Calculated properties

Compound  Space group  Method  Absolute c-axis piezoelectric strain coefficient d$_{33}$ [pC/N]
KNa2PO4  Pna21  r2SCAN, for one domain at 0 K  6.0